DFT results

Q: What does r2SCAN + a wind-force scattering model give for the jump of one host Al atom into a neighboring Al vacancy in Pt2Al3 [P-3m1] (2.87 Å jump with fractional vector 0.33, 0.67, -0.29, from the 2d Al site to an equivalent one) (remark: this method missed its lab check; its sign is often wrong in transition metals)?
A: The electron-wind coefficient K = Z*_wind ρ for current along the jump (negative for a push along the electron flow) is -81 μΩ cm, the product of resistivity and wind effective charge number, K, current along the c axis (negative if the atom is pushed with the electrons) is -99 μΩ cm and the wind-force coefficient K, product of the wind effective valence and the resistivity, with current normal to the c axis (negative = pushed with the electron flow) is -73 μΩ cm.

Q: What does r2SCAN + a wind-force scattering model give for the Si solute–vacancy exchange jump into a neighboring Ir site of iridium [#225] (hop length 2.72 Å, hop vector (0, 0.5, 0.5) in units of the lattice vectors a, b, c) (remark: this method missed its lab check; its sign is often wrong in transition metals)?
A: The electron-wind coefficient K = Z*_wind ρ for current along the jump (negative for a push along the electron flow) is 53 μΩ cm.

Q: What does r2SCAN + a wind-force scattering model give for the jump of one solute Ni atom into a neighboring Cu vacancy in Cu [Fm-3m] (2.53 Å jump with fractional vector 0, 0.5, 0.5) (remark: this method missed its lab check)?
A: The electron-wind coefficient K = Z*_wind ρ for current along the jump (negative for a push along the electron flow) is -162 μΩ cm.

Q: What does RPBE + a wind-force scattering model give for a single Si self-diffusion hop by the vacancy mechanism in dinickel silicide [#62] (hop length 3.11 Å, hop vector (-0.5, 0, 0.27) in units of the lattice vectors a, b, c) (remark: the same calculation in r2SCAN missed its lab check; may depend on the cell's size; its sign is often wrong in transition metals)?
A: The electron-wind coefficient K = Z*_wind ρ for current along the jump (negative for a push along the electron flow) is 113 μΩ cm.

Task: estimate the r2SCAN + a wind-force scattering model result for the jump of one host Zr atom into a neighboring Zr vacancy in ZrSi2 [Cmcm] (3.64 Å jump with fractional vector 0, -0.21, -0.5) (remark: this method missed its lab check; another atom leaves its site on the way; its sign is often wrong in transition metals).
Answer: electron-wind coefficient K = Z*_wind ρ for current along the jump (negative for a push along the electron flow) 156 μΩ cm, wind-force coefficient for electromigration, K = ρZ*_wind, with j ∥ b (negative = force in the direction of electron flow) 434 μΩ cm and product of resistivity and wind effective charge number, K, current along the c axis (negative if the atom is pushed with the electrons) -665 μΩ cm

Q: What does RPBE + a wind-force scattering model give for the Zn solute–vacancy exchange jump into a neighboring Ag site of elemental silver [#225] (hop length 2.9 Å, hop vector (0, 0.5, 0.5) in units of the lattice vectors a, b, c) (remark: the same calculation in r2SCAN missed its lab check)?
A: The electron-wind coefficient K = Z*_wind ρ for current along the jump (negative for a push along the electron flow) is -195 μΩ cm.

Q: What does PBEsol + a wind-force scattering model give for a single Si self-diffusion hop by the vacancy mechanism in tantalum disilicide [#180] (hop length 2.55 Å, hop vector (0.32, 0.16, 0.33) in units of the lattice vectors a, b, c) (remark: the same calculation in r2SCAN missed its lab check; its sign is often wrong in transition metals)?
A: The electron-wind coefficient K = Z*_wind ρ for current along the jump (negative for a push along the electron flow) is -79 μΩ cm.

Task: estimate the PBEsol + a wind-force scattering model result for the jump of one solute Zn atom into a neighboring Rh vacancy in Rh [Fm-3m] (2.69 Å jump with fractional vector 0, 0.5, 0.5) (remark: the same calculation in r2SCAN missed its lab check; its sign is often wrong in transition metals).
Answer: electron-wind coefficient K = Z*_wind ρ for current along the jump (negative for a push along the electron flow) 31 μΩ cm

Q: What does RPBE + a wind-force scattering model give for a single Al self-diffusion hop by the vacancy mechanism in Al₃Ni₅ [#65] (migration between symmetry-equivalent Al sites at Wyckoff position 4j, jump length 3.31 Å, vector (0.5, 0.06, 0) in lattice coordinates, a < b setting) (remark: the same calculation in r2SCAN missed its lab check; its sign is often wrong in transition metals)?
A: The electron-wind coefficient K = Z*_wind ρ for current along the jump (negative for a push along the electron flow) is 78 μΩ cm.

Q: What does RPBE + a wind-force scattering model give for the Ge solute–vacancy exchange jump into a neighboring W site of tungsten [#229] (hop length 2.74 Å, hop vector (0.5, 0.5, 0.5) in units of the lattice vectors a, b, c) (remark: the same calculation in r2SCAN missed its lab check; its sign is often wrong in transition metals)?
A: The electron-wind coefficient K = Z*_wind ρ for current along the jump (negative for a push along the electron flow) is 43 μΩ cm.

Task: estimate the PBEsol + a wind-force scattering model result for a single Si self-diffusion hop by the vacancy mechanism in rhodium silicide [#62] (hop length 3.09 Å, hop vector (0, -1, 0) in units of the lattice vectors a, b, c) (remark: the same calculation in r2SCAN missed its lab check; may be far off, as the crystal has few carriers; its sign is often wrong in transition metals; the jump passes through an intermediate minimum).
Answer: electron-wind coefficient K = Z*_wind ρ for current along the jump (negative for a push along the electron flow) 63 μΩ cm

Task: estimate the r2SCAN + a wind-force scattering model result for the Fe solute–vacancy exchange jump into a neighboring Nb site of niobium metal [#229] (hop length 2.86 Å, hop vector (0.5, 0.5, 0.5) in units of the lattice vectors a, b, c) (remark: this method missed its lab check; its sign is often wrong in transition metals).
Answer: electron-wind coefficient K = Z*_wind ρ for current along the jump (negative for a push along the electron flow) 76 μΩ cm

Q: What does RPBE + a wind-force scattering model give for a single Re self-diffusion hop by the vacancy mechanism in AlRe₂ [#139] (hop length 2.98 Å, hop vector (-1, 0, 0) in units of the lattice vectors a, b, c) (remark: the same calculation in r2SCAN missed its lab check; its sign is often wrong in transition metals)?
A: The electron-wind coefficient K = Z*_wind ρ for current along the jump (negative for a push along the electron flow) is -157 μΩ cm.

Task: estimate the RPBE + a wind-force scattering model result for the Hf solute–vacancy exchange jump into a neighboring Ru site of ruthenium metal [#194] (hop length 2.7 Å, hop vector (1, 1, 0) in units of the lattice vectors a, b, c) (remark: the same calculation in r2SCAN missed its lab check; its sign is often wrong in transition metals).
Answer: electron-wind coefficient K = Z*_wind ρ for current along the jump (negative for a push along the electron flow) 60 μΩ cm

Q: What does r2SCAN + a wind-force scattering model give for a single Al self-diffusion hop by the vacancy mechanism in Mo₃Al₈ [#12] (hop distance 2.68 Å, (Δx/a, Δy/b, Δz/c) = (-0.05, -0.5, 0.18) for β = 101°, starting at the 4i Al site with closest neighbor Al at 2.68 Å and ending at the 4i Al site with closest neighbor Al at 2.68 Å) (remark: this method missed its lab check; the scattering model may not suit this case; may be far off, as the crystal has few carriers; the calculated sign isn't robust; its sign is often wrong in transition metals)?
A: The electron-wind coefficient K = Z*_wind ρ for current along the jump (negative for a push along the electron flow) is -30 μΩ cm.

Q: What does LAK + a wind-force scattering model give for the jump of one host Pt atom into a neighboring Pt vacancy in Pt2Si [I4/mmm] (2.79 Å jump with fractional vector -0.5, 0.5, 0) (remark: the same calculation in r2SCAN missed its lab check; the scattering model may not suit this case; its sign is often wrong in transition metals; the jump passes through an intermediate minimum)?
A: The electron-wind coefficient K = Z*_wind ρ for current along the jump (negative for a push along the electron flow) is -115 μΩ cm.

Task: estimate the LAK + a wind-force scattering model result for a single Si self-diffusion hop by the vacancy mechanism in calcium monosilicide [#63] (hop length 3.9 Å, hop vector (0, 0, -1) in units of the lattice vectors a, b, c) (remark: the same calculation in r2SCAN missed its lab check).
Answer: electron-wind coefficient K = Z*_wind ρ for current along the jump (negative for a push along the electron flow) -488 μΩ cm

Task: estimate the LAK + a wind-force scattering model result for the jump of one host Rh atom into a neighboring Rh vacancy in RhAl [Pm-3m] (2.98 Å jump with fractional vector 1, 0, 0) (remark: the same calculation in r2SCAN missed its lab check; the scattering model may not suit this case; its sign is often wrong in transition metals).
Answer: electron-wind coefficient K = Z*_wind ρ for current along the jump (negative for a push along the electron flow) 87 μΩ cm

Task: estimate the r2SCAN + a wind-force scattering model result for the Cr solute–vacancy exchange jump into a neighboring Al site of aluminum [#225] (hop length 2.83 Å, hop vector (0, 0.5, 0.5) in units of the lattice vectors a, b, c) (remark: this method missed its lab check; the functionals differ widely).
Answer: electron-wind coefficient K = Z*_wind ρ for current along the jump (negative for a push along the electron flow) -302 μΩ cm

Q: What does PBEsol + a wind-force scattering model give for a single Si self-diffusion hop by the vacancy mechanism in cobalt disilicide [#225] (hop length 2.66 Å, hop vector (0, 0, 0.5) in units of the lattice vectors a, b, c) (remark: the same calculation in r2SCAN missed its lab check; may depend on the cell's size; its sign is often wrong in transition metals)?
A: The electron-wind coefficient K = Z*_wind ρ for current along the jump (negative for a push along the electron flow) is 297 μΩ cm.

Task: estimate the LAK + a wind-force scattering model result for a single Si self-diffusion hop by the vacancy mechanism in lutetium monosilicide [#63] (hop length 2.47 Å, hop vector (0, 0.16, -0.5) in units of the lattice vectors a, b, c) (remark: the same calculation in r2SCAN missed its lab check; its sign is often wrong in transition metals).
Answer: electron-wind coefficient K = Z*_wind ρ for current along the jump (negative for a push along the electron flow) 86 μΩ cm

Q: What does PBEsol + a wind-force scattering model give for the jump of one solute Cu atom into a neighboring Au vacancy in Au [Fm-3m] (2.92 Å jump with fractional vector 0, 0.5, 0.5) (remark: the same calculation in r2SCAN missed its lab check)?
A: The electron-wind coefficient K = Z*_wind ρ for current along the jump (negative for a push along the electron flow) is -33 μΩ cm.

Q: What does PBEsol + a wind-force scattering model give for a single Zr self-diffusion hop by the vacancy mechanism in AlZr [#63] (hop length 3.36 Å, hop vector (0.5, -0.18, 0.5) in units of the lattice vectors a, b, c) (remark: the same calculation in r2SCAN missed its lab check; its sign is often wrong in transition metals)?
A: The electron-wind coefficient K = Z*_wind ρ for current along the jump (negative for a push along the electron flow) is 201 μΩ cm.

Q: What does RPBE + a wind-force scattering model give for the jump of one host Hf atom into a neighboring Hf vacancy in HfSi2 [Cmcm] (3.64 Å jump with fractional vector 0, 0, -1) (remark: the same calculation in r2SCAN missed its lab check; another atom leaves its site on the way; its sign is often wrong in transition metals)?
A: The electron-wind coefficient K = Z*_wind ρ for current along the jump (negative for a push along the electron flow) is -78 μΩ cm.